Computed values

| crystal | system | theory | ground-state Bader charge of In [e] | Bader charge difference Δq of In (defective minus pristine crystal) [e] |
|---|---|---|---|---|
| indium monophosphide | hafnium dopant on an indium site, charge +1, atom: In with 4 P at 2.55 to 2.60 Å, 4.2 Å from the defect | DFT (r2SCAN) | 0.83 | 0.01 |